r2SCAN molecular dynamics gives the fluorine recoil atom in AlF₃ (aluminium trifluoride) (α-AlF₃, recoil atom with 2 Al neighbours, 176 atoms, 0 K, launched along [0.7 0.3 -1 0.95] at 28° to the nearest bonded neighbour, passing 0.8 Å from the F atom 5.0 Å along the track, one 42.8 eV trajectory) an instantaneous KE of the primary recoil (t = 2.7 fs) of 38.20 eV, an instantaneous KE of the primary recoil (t = 4.35 fs) of 28.42 eV, an instantaneous KE of the primary recoil (t = 6.13 fs) of 19.77 eV, an instantaneous KE of the primary recoil (t = 9.05 fs) of 12.46 eV, an instantaneous KE of the primary recoil (t = 13.76 fs) of 7.40 eV and an instantaneous KE of the primary recoil (t = 20.8 fs) of 6.73 eV.
r2SCAN molecular dynamics predicts that the molybdenum recoil atom in MoS₂ (moly disulfide) (2H stacking, CN = 6 (S), 150-atom cell, 0 K, cell parameters from r2SCAN+rVV10, launched in the [0.69 0.31 -1 -0.51] direction, 31° off the nearest bond, miss distance 1.2 Å from the S atom 2.1 Å in front, one MD trajectory, 22.6 eV PKA) has an instantaneous KE of the primary recoil (t = 764.12 fs) of 0.00 eV.